We ran PW91 on orthorhombic O4TiZr (Cmmm) (lattice fixed to that of HfZrO4) and found that its lowest optical-branch frequency at the BZ center (negative for an imaginary mode) is -300.1 1/cm.